With r2SCAN+rVV10, we obtain for a ferroelectric Pca2_1 Hf₀.₅Zr₀.₅O₂(001) film sandwiched between O-terminated RuO₂(100) electrodes under short-circuit conditions (8 cation planes thick, ordered alloy, rutile RuO2 strained to fit the film, abrupt single-domain model, polarization counted from cubic fluorite, with 1 O removed for each outermost cation at its top interface) (remark: not checked against measurements; an electrode reconstructed; an energy is sensitive to spin) an excess energy of the P↑ state over the P↓ state of 0.37 J/m².
Calculations on the reaction Si-N + HBr → Si-Br + H-N of one molecule with one Si-N bond in Si₄₀O₄₀N₁₈C₁₀H₁₄ model of amorphous SiOCN with 11 at.% hydrogen (at a representative 1.78 Å Si–N bond, attacked Si coordinated by 1 O, 2 N and 1 C, leaving N by 3 Si at 109° and 126° to the bond) with PBE0-D3(BJ) on r2SCAN+rVV10 geometries (remark: not checked against measurements; the glass is a bond-switching model) yield a reactant complex energy with respect to the isolated molecule and the empty glass of -0.63 eV.
With optB88-vdW//rev-vdW-DF2, we obtain for AlCl₃ on Al-terminated RuAl(100) with a preadsorbed CO density of 11.2 × 10¹⁴ cm⁻² (A = 1.07 nm²) (remark: the same calculation in rev-vdW-DF2 missed its lab check on clean surfaces; it may split as it lands) an adsorption energy E_ads (negative = bound) of -0.44 eV.
With DFT-HSE06, we obtain for Sc on Mg's site in MgO [Fm-3m] (charge 0, spin 1/2, about D4h symmetry, nucleus: O with 6 Mg at 2.09 to 2.11 Å, 4.71 Å from the atom with the most spin, mean of 8 alike) a ¹⁷O A-tensor eigenvalue of smallest magnitude of -0.89 MHz, an oxygen-17 hyperfine interaction tensor eigenvalue with the middle absolute value of -0.91 MHz, a largest-magnitude principal value of the ¹⁷O hyperfine tensor of -1.38 MHz and a core-polarization contribution to the ¹⁷O isotropic hyperfine coupling constant of 0.03 MHz.
With HSE06 on r2SCAN geometries, we obtain for an O atom (bonded to 2 In, 1 Ga and 1 Zn; 3.10 Å from the defect) at an O vacancy (charge +2; the missing O was bonded to 2 In and 2 Ga; nearest metals Ga at 2.4 Å, In at 2.5 Å, Ga at 2.6 Å, In at 2.9 Å and In at 3.6 Å) in amorphous oxide with a metal composition of In:Ga:Zn = 2:3:1 (remark: such values missed their lab check; a learned potential made the glass) an oxygen-17 quadrupolar coupling C_Q of -2.64 MHz.
With CCSD(T)//ωB97X-D3(BJ), we obtain for the gas-phase ion-pair formation e⁻ + AsMe2(SiMe3) → AsMe2⁻ + SiMe3⁺ + e⁻ (remark: not checked against measurements) a thermodynamic threshold energy at 0 K of 8.40 eV.
With LAK ΔSCF on r2SCAN geometries, we obtain for an N atom (bonded to 5 Ti at 2.04 to 2.08 Å; 2.2 Å from the defect's centre; 4.2 Å into the electrode from the electrode's other outer plane) at a Ti vacancy (4.2 Å into the electrode from the electrode's outer plane) in a stack of TiN(001)/m-HfO₂(010)/TiN(001) stack (remark: atoms' shifts narrowly missed their lab check; one small model of the interface; the stack has a lower, rebuilt form) a N 1s CEBE (zero at E_F, scale calibrated to one measured line) of 396.45 eV and a N 1s binding energy shift with respect to the average peak position within the electrode without the defect of -0.52 eV.
With PBEsol at r2SCAN's lattice, we obtain for the lanthanum-carbon pair (La_Al–C_Al) in alpha-aluminum oxide [R-3c] (charge +1, C1 symmetry, local vibrational mode: the 2nd highest of 3) (remark: its lab check passed, but had no case like this) a wave number within the harmonic approximation of 1388 cm-1.
With DFT-r2SCAN, we obtain for an O atom (bonded to 1 In, 1 Ga and 2 Zn; 3.38 Å from the defect) at an O vacancy with one H 2.4 Å away (charge -1; as H on metal; the missing O was bonded to 3 In and 1 Ga; the metals nearest to the vacant site are Ga at 1.4 Å, In at 1.9 Å, In at 2.1 Å, In at 2.5 Å and Ga at 3.4 Å) in am-InGaZnO₄ (remark: such values missed their lab check; a learned potential made the glass; it may ionize in a larger cell; metals trap two of the electrons, and in HSE06 such forms are almost never as stable as charge +1) an oxygen-17 quadrupolar coupling C_Q of 2.79 MHz and a η (EFG) of 0.83.
With r2SCAN on HSE06 geometries, we obtain for the nitrogen-gallium pair (N_O–Ga_Hf) in ordered Hf₀.₅Zr₀.₅O₂ [Pc] (polar orthorhombic phase, Hf and Zr in alternate (001) planes, charge -1, spin 1/2, on the O site with 2 Hf and 1 Zr at a mean 2.11 Å, about C1 symmetry, nucleus: Hf with 6 O at 2.03 to 2.29 Å and 1 N at 2.22 Å, 2.22 Å from the atom with the most spin) (remark: this charge is never the stable one) a ∫(ρ↑ − ρ↓) dV over the atom's Voronoi cell of -0.009 electrons.
Calculations on As_Se at the (0001) I2 stacking fault in cadmium selenide [P6₃mc] (net charge -1 e) with HSE06 on r2SCAN geometries (VASP) (remark: not checked against measurements; uncertain by about 0.01 eV from the potential step across the fault) yield a dopant segregation energy at the site closest to the fault plane, taken from the side of the polar fault with the lower dopant energy, negative values meaning segregation is favored of 0.014 eV and a dopant segregation energy at the most favorable site near the fault, taken from the side of the polar fault with the lower dopant energy, negative values meaning segregation is favored of -0.004 eV.
With PBEsol on HSE06 geometries, we obtain for the manganese-gold pair (Mnᵢ–Au_Si) in silicon-I (charge +1, spin 3/2, about C3v symmetry, nucleus: Au with 4 Si at 2.34 to 2.50 Å and 1 Mn at 2.57 Å, part of the defect, 2.57 Å from the atom with the most spin) (remark: transition-metal guests' couplings missed their lab check; may be spin-contaminated; sensitive to the k-mesh; the orbital term is left out, and may be large) an isotropic hyperfine parameter a for ¹⁹⁷Au of 21.2 MHz and an axial hyperfine constant b of the ¹⁹⁷Au nucleus (where A∥ = a + 2b) of 1.95 MHz.
Calculations on a substitutional nickel impurity at the zirconium site in baddeleyite (zirconium dioxide) (charge +2, spin 1, about C1 symmetry, nucleus: O with 3 Zr at 2.03 to 2.21 Å, 2.79 Å from the atom with the most spin) with PBEsol on HSE06 geometries (remark: a lower, rearranged state exists) yield a ¹⁷O isotropic hyperfine coupling constant of -2.95 MHz, an anisotropic ¹⁷O hyperfine coupling constant b (A∥ = a + 2b) of -6.33 MHz and a ∫(ρ↑ − ρ↓) dV over the atom's Voronoi cell of 0.083 electrons.
With HSE06-D3(BJ)//r2SCAN+rVV10, we obtain for the etch step (*Ge)SiF3 + HCl(g) → *GeH + SiClF3(g) (HCl breaking the last Si-Ge back bond) on Ge(111), with one H on each top Ge atom (1.25 nm² cell) (remark: r2SCAN+rVV10 missed its lab check on barriers) an intrinsic activation barrier (referenced to the adsorbed reactants) of 1.64 eV, a transition state energy E_TS referenced to the free reactants of 1.41 eV, an activation energy of the reverse reaction starting from the adsorbed products of 2.07 eV and a ΔE_overall (maximum of later-state minus earlier-state energy, incl. desorption) of 1.64 eV.
With r2SCAN+rVV10, we obtain for the ligand transfer F* + Al(C2H5)3 → C2H5* + AlF(C2H5)2, which hands C2H5 to a top In atom (originally bonded to 6 F) on InF3(01-12) (1.17 nm² cell) a change in zero-point energy on adsorption, before reaction of 0.03 eV and a ZPVE correction to ΔE_rxn (separated products relative to separated reactants) of 0.00 eV.
Calculations on an O atom (of a hydroxyl; neighbours Zn at 2.01 Å (which has 4 O), Zn at 2.05 Å (4 O), In at 2.42 Å (5 O); H at 0.997 Å; 1.0 Å from the defect) at an O vacancy holding two H (charge +2; as one H on metal and a hydroxyl; the missing O was bonded to 2 In and 2 Zn; nearest metals In at 2.1 Å, In at 2.2 Å, Zn at 2.6 Å, Zn at 3.1 Å and Zn at 3.2 Å) in amorphous In-Ga-Zn oxide (In:Ga:Zn = 2:1:3) with DFT-r2SCAN (remark: not checked against measurements; a learned potential made the glass; without the cell's charged background, about 0.2 eV higher per unit of positive charge; with the core hole its sign may differ) yield an O 1s BE shift (initial state only) vs. mean O BE of the defect-free film of 1.18 eV and an initial-state contribution to the O 1s binding energy shift, referenced to the same atom with no defect present of 1.33 eV.
With HSE06 on r2SCAN+rVV10 geometries, we obtain for polar orthorhombic (Pca21) Hf0.5Zr0.5O2 with Sr on 6.25% of the cation sites and compensating vacancies on 3.12% of the O sites ((001) film at +2% biaxial strain, one quasi-random Hf15Zr15Sr2O62 cell, lowest unconstrained path found for polarization reversal in 32 formula units) (remark: not checked against measurements; the path passes a structure below both polar states) a polarisation switching barrier of 28.9 meV per formula unit.
Calculations on ZrCl₄ adsorbed at the bare (100) facet of TiC (coverage 0.82 × 10¹⁴ cm⁻², molecular state) with r2SCAN+rVV10 (remark: this method missed its lab check) yield an adsorption energy (negative if bound) of -2.87 eV.
Calculations on a Zn atom (bonded to 4 O; 3.72 Å from the defect) at interstitial H (charge -1; as H on metal; nearest metals Ga at 1.8 Å, In at 1.9 Å, Ga at 3.1 Å, Ga at 3.3 Å and Ga at 3.3 Å) in amorphous oxide with a metal composition of In:Ga:Zn = 1:3:2 with DFT-r2SCAN (remark: such values missed their lab check; a learned potential made the glass; usually not the lowest form at this charge; includes a lasting rearrangement of the glass) yield a C_Q (e²qQ/h) of ⁶⁷Zn of 22.8 MHz and a η (EFG) of 0.59.
Calculations on an extra Na atom in amorphous Sc2O3 (Fermi level at mid-gap) with DD-PBE0 on r2SCAN geometries (remark: not checked against measurements; a learned potential made the glass) yield a most stable charge state of 1 e.
With HISS, we obtain for interstitial hydrogen in amorphous SnO₂ (156-atom model no. 1) (remark: a learned potential made the glass; not checked against measurements) a level depth E_C − ε(+1/-1) with each charge at its own most stable site (charge -1 limited to the hydride form) of -0.81 eV and a depth of the thermodynamic transition level ε(+1/-1) below the CBM, using the most stable site for each charge of -0.23 eV.
Calculations on bismuth diffusion by exchange with a vacancy in palladium silicide [P-62m] (Pd-site substitutional–vacancy pair, vacancy also on the Pd site) with optB86b-vdW on r2SCAN geometries (remark: not checked against measurements; activation energies built on it missed their lab check) yield a barrier to migration parallel to the (001) plane of 1.29 eV, an upper-bound activation energy for migration in three dimensions of 2.35 eV and a highest transition-state energy among the impurity hops, referenced to the ground-state impurity–vacancy complex of 1.17 eV.
With B3LYP-D4/C-PCM with no outer waters, we obtain for [Ce(C₂H₇O₇P₂)(H₂O)₆]²⁺ in aqueous solution (square antiprismatic, doublet, ligand bound by 2 phosphoryl O, protonated at alcohol O and phosphoryl O ×3; ligand, in any protonation state: 1-hydroxyethane-1,1-diphosphonate) a d_min(Ce–Ophosphoryl) of 2.450 Å, a longest Ce–O bond to the ligand's phosphoryl groups of 2.501 Å, a shortest Ce–OH2 bond length of 2.556 Å and a length of the longest cerium–water bond of 2.601 Å.
With r2SCAN+rVV10//rev-vdW-DF2, we obtain for the reaction Cu(P(CH3)3)(acac)* → Cu(P(CH3)3)* + acac* on Al-terminated θ-CuAl2(001) precovered with 10.9 Al per nm² (1.83 nm² cell, acac: acetylacetonate) (remark: the same calculation in rev-vdW-DF2 missed its lab check on clean surfaces' barriers; the surface itself rearranges; the layer rearranges into a higher form than its reference, and a lower one may exist; the saddle has no imaginary mode on a rigid slab; an earlier saddle may be higher) a reverse barrier referenced to the products adsorbed separately of 1.69 eV.